DFT results

formula, symmetry, system, theory, remark, result
rutile GeO2 (P42/mnm) doped with Ce on 6.25% of the Ge sites (2.2×10²¹ cm⁻³), -, "periodic array of neutral dopants, undoped r2SCAN lattice, site symmetry mmm, no SOC", LAK on r²SCAN geometries, "not checked against measurements; another form is close in energy, and other methods may prefer it", Ω_cell × rms electron–dopant matrix element M_kk′ for k and k′ 0.90 Å⁻¹ apart at 1.89 eV from the band edge 6 eV Å³
the aqueous cleavage of the Ga-As bond of Ga(OH)2(H2O)-AsH2 (a cluster model of GaAs) by acid hydrolysis with H3O⁺, -, "1 further explicit water, etchant at 1 mol/L, hydrolysis", ωB97M-V/C-PCM//B3LYP-D4, "this method missed its lab check; includes the metal's uptake of water; the metal may hold too few waters; with so few waters the separated reactants lie too high, so the etchant seems too reactive", G(product complex) − G(separated reactants) at 25 °C -5.1 kJ mol⁻¹
As substituting for Se in freestanding pentagonal-structured monolayer PdSe2, -, -, r²SCAN+rVV10, not checked against measurements, q = 0 formation energy w.r.t. solid As and solid Se 0.72 eV
CHOH adsorbed on Ru(0001) precovered with 9.8 O per nm², -, 1.02 nm² cell, optB88-vdW//rev-vdW-DF2, the same calculation in rev-vdW-DF2 missed its lab check on clean surfaces; an adsorbed state may be short-lived, ΔΔE_ads vs. clean surface (positive = weaker binding) 0.13 eV
wurtzite AlN doped with 33.3% Y on the cation sites, -, "(0001) thin film, in-plane biaxial strain -3%, one Al32Y16N48 quasirandom supercell, homogeneous ferroelectric switching along the path through the planar h-BN-like configuration", HSE06 on r²SCAN+rVV10 geometries, not checked against measurements, ferroelectric switching barrier 463.8 meV per formula unit
HF2⁻-induced Si–Si bond breaking in SiH(OSiH3)(SiH3)–SiH3 in water (cluster model for native silicon oxide), -, "explicit solvation by 3 further H2O, 1 mol dm⁻³ etchant, by an associative mechanism", ωB97M-V/C-PCM//B3LYP-D4, "this method missed its lab check; no saddle was found, so a constrained structure stands in for it; in ωB97M-V/SMD it lies below a neighboring minimum, so is no barrier from that side", "Gibbs energy of activation Δ‡G for TS1 measured from the isolated reactants (formation of the Si-F bond, 25 °C) 34.1 kJ mol⁻¹"
4H-SiC, P6_3mc, "silicon self-interstitial (Si_i), spin-1/2 defect in the +1 charge state, near-C1 symmetry, 4H host", DD-PBE0 on HSE06 geometries, this charge is never the stable one; probably depends on the cell's size; sensitive to the k-mesh, total carbon spin population 0.26 electrons; total silicon spin population 0.74 electrons
C on Si's site near the interface of nitrided SiO2 on the polar faces of 4H-SiC, -, "defect 5.6 Å deep in amorphous SiO2 from interface no. 2, nitridated SiO2 on the C face of (000-1) 4H-SiC, at a site bound to 4 O", HSE06, one site in one model, "total spin moment in charge state 0 0.00 μB; shortest interatomic distance from the C atom to a bonded neighbour, O, charge state 0 1.384 Å; atomic charge of C in the intrinsic atomic orbital basis, charge state 0 0.81 e"
bare Al(111) substrate, -, "ordered monolayer of the thiol C4H10S (R-SH → RS* + ½ H2, R = butyl), 3.63 molecules/nm², 1 per cell", optB88-vdW on rev-vdW-DF2 geometries, not checked against measurements; a thicker slab binds a little more weakly, "ΔE_rxn per molecule (vs uncoated surface + gas, negative if favourable) -1.64 eV"
H-covered Al0.25Ga0.75N(0001), -, "band of the Ga-H stretch of GaH bonded to three N (2 modes per cell) at the reacting site before the step H* + H* → H2(g) (at two neighbouring top atoms (Ga-H and Ga-H); with H on three top atoms in four), 1.0 nm² cell", rev-vdW-DF2, not checked against measurements, infrared band strength per cell for out-of-plane polarisation 44 km/mol
Si2 Ti1, P6_222, "cleavage on the (01-12) plane, C40 structure, cleaved between planes 0.44 Å apart, 1 Si per surface cell in the outer layer of one face and 2 Si per cell on the other", r2SCAN, r2SCAN probably overstates the clean faces' magnetism, unrelaxed E_sep (opening δ = 0.15 Å) 0.129 J m-2; unrelaxed E_sep (opening δ = 0.3 Å) 0.447 J m-2; unrelaxed E_sep (opening δ = 0.45 Å) 0.869 J m-2; unrelaxed E_sep (opening δ = 0.6 Å) 1.332 J m-2; unrelaxed E_sep (opening δ = 0.8 Å) 1.943 J m-2; unrelaxed E_sep (opening δ = 1.05 Å) 2.619 J m-2
aqueous oxidation of the Ge-H bond of Ge(SiH3)3-H (a SiGe cluster model) by H2O2 with NH3, -, "3 extra explicit H2O, preassociated etchant at 1 mol/L, concerted oxidation", r²SCAN-D4/SMD//B3LYP-D4, this method missed its lab check, "ΔG_RC relative to isolated reactants (T = 25 °C) 29.5 kJ mol⁻¹; transition-state Gibbs free energy relative to separated reactants, Ge-O and H-O formation, Ge-H and O-O cleavage and H transfer at 25 °C 88.1 kJ mol⁻¹; G(product complex) − G(separated reactants) at 25 °C -317.8 kJ mol⁻¹"
"EtOH adsorbed on bare Si(111), with adatoms and rest atoms (2×2)", -, "adsorbed as the whole molecule, 0.65 per square nanometre", RPBE-D3//r²SCAN+rVV10, the same calculation in r2SCAN+rVV10 missed its lab check, "electronic adsorption energy ΔE_ads, exothermic negative -0.40 eV"
"fluorinated anatase TiO2(101), with 5.2 terminal F and 5.2 bridging F per nm²", -, "O atom (in Cl2MoO2; bonded to Mo, and to 2 Ti of the surface) of reacted MoO2Cl2 (turned into Cl2FMoO2 (with F from the slab, on F and Ti)), coverage 0.86 per nm²", PBEsol ΔSCF on r²SCAN+rVV10 geometries, "its lab check passed, but had no case like this; other products may be lower", "O 1s BE (vs. E_vac of the adsorbate-free surface, one-point calibration to experiment) 537.43 eV; E_B(O 1s) − E_B(substrate O 1s) 0.17 eV"
"SiO2 (amorphous, surface OH: 4.1 nm⁻²)", -, "band of the antisymmetric deformation of CH3 bonded to Si (4 modes per cell) at the reacting site after the step O-H* + SiMe3(NEt2) → O-SiMe2(NEt2)* + CH4, simulation cell of 1.5 nm²", r²SCAN+rVV10, "such values missed their lab check in r2SCAN+rVV10; one small patch, and a learned potential made the glass; the product may have lower forms", intensity-weighted centroid of the harmonic frequencies 1440 cm⁻¹; harmonic band position after H → D exchange 1039 cm⁻¹
GaMe3 adsorbed on graphite(0001), -, "coverage 0.77 per nm², intact", r²SCAN+rVV10, -, E_def(surface) 0.00 eV; E(adsorbate in adsorbed geometry) − E(relaxed free adsorbate) 0.01 eV; adsorbate-surface interaction energy E_int at the adsorbed geometry -0.57 eV; nonlocal dispersion contribution to the adsorption energy -0.38 eV
"freestanding (001)-oriented HfO2 thin film 6 cation layers thick, cut from the ferroelectric orthorhombic Pca2_1 phase", -, "polar axis c, 1×2 cell, with 2 × (OH⁻ added on the positive face and H⁺ added on the negative face), doped with 2 N for O and 1 O vacancy per 52 Å² cell, dopants in the outermost cation layer at the polarization's negative face", PBEsol on r²SCAN+rVV10 geometries, not checked against measurements; sensitive to the arrangement of H, Δ[E_vac(+P face) − E_vac(−P face)] on doping -1.14 eV
aqueous-phase [Fe(C7H6N2)(H2O)5]3+, -, "octahedral, sextet, ligand bound by 1 ring N, protonated at ring N; ligand, in any protonation state: benzimidazole", ωB97M-V/SMD//B3LYP-D4 with no outer waters, -, E(HOMO) -9.277 eV; LUMO level (possibly a diffuse orbital) -2.613 eV; total dipole moment (COM origin) 22.07 D
gas-phase dissociative ionization e⁻ + Mg(OH)(dmap) → Mg(OH)⁺ + dmap + 2 e⁻, -, dmap: 1-dimethylamino-2-propoxo, r²SCAN-D4//ωB97X-D3(BJ), not checked against measurements, 0 K thermochemical limit for the reaction 11.91 eV
vacant Al site near the interface of SiO2 on both polar faces of Al0.25Ga0.75N, -, "3.1 Å from interface 1 toward the Al0.25Ga0.75N bulk, metal-polar (0001) Al0.25Ga0.75N/SiO2 boundary, bonds to 4 N", r2SCAN, one site in one model; a metastable level in HSE06; the defect moves or rebonds away from this site; not converged with the cell's size; the same calculation in HSE06 missed its lab check, Fermi level position above the Al0.25Ga0.75N VBM where the stable charge state changes between +3 and +2 0.63 eV
amorphous oxide of In and Zn in the atomic ratio 2:1, -, "O atom (bonded to 2 In and 2 Zn; 3.48 Å from the defect) at interstitial H (charge +1; as a hydroxyl; nearest metals Zn at 2.5 Å, In at 2.6 Å, In at 2.7 Å, In at 3.1 Å and Zn at 3.1 Å)", r2SCAN, such values missed their lab check; a learned potential made the glass; includes a lasting rearrangement of the glass, C_Q(¹⁷O) 2.61 MHz; quadrupolar asymmetry 0.50
O interstitial near the amorphous ZrO2/amorphous Al2O3 interface, -, "in a-Al2O3 0.2 Å from interface 2, nearest neighbours 1 Al + 1 O + 2 Zr when q = 0, 2 Al + 1 Zr when q = -2", HSE06, one site in one model, "total spin moment in charge state -1 1 μB; shortest interatomic distance from the O atom to a bonded neighbour, Al, charge state -1 1.973 Å; atomic charge of O in the intrinsic atomic orbital basis, charge state -1 -0.59 e; max. Hirshfeld spin per atom (O, q = -1) 0.53 μB"
bulk GaSb (F-43m) in which 3.12% of the gallium sites are occupied by germanium (impurity density 5.5×10²⁰ cm⁻³), -, "non-SOC calculation, ordered array of charge-neutral dopants, undoped r2SCAN+rVV10 cell parameters", r2SCAN, the same calculation in HSE06 missed its lab check, "calculated energy gap change due to doping, between the band edges of host character -0.062 eV"
"free-standing wz-AlN(0001) (bulk space group P6_3mc, thickness of 2 cation layers)", -, "2×2 periodicity, ion pairs adsorbed at 3 per 33 Å², OH⁻ on the positive side and H⁺ on the negative side", PBEsol on r²SCAN+rVV10 geometries, "not checked against measurements; it may have no barrier to the lower form; rough, as the bare film leaves this phase; only metastable", E_ads per charge pair put on the faces of the bare film by taking up H2O (negative if favourable) -1.871 eV